Computed values

diffusion of the interstitial H along the coincidence interface of Si-terminated NiSi2(111) with Si-terminated 3C-SiC(111), matched at 9:13 surface cells, rotated by 13.9°, SiC strained by 2.9% and 2.9%
functional: RPBE
remark: the same calculation in r2SCAN missed its lab check; an idealized interface; some host atoms leave their sites in the lowest form
segregation energy from the same defect in bulk NiSi2 (negative if bound): -1.19 eV

diffusion of the Si vacancy along the coincidence interface of Si-terminated NiSi2(111) with O-terminated α-quartz SiO2(0001), matched at 7:4 surface cells, rotated by 19.1°, SiO2 strained by 2.4% and 2.4%
functional: DFT (PBEsol)
remark: the same calculation in r2SCAN missed its lab check; an idealized interface
segregation energy from the same defect in bulk NiSi2 (negative if bound): 0.15 eV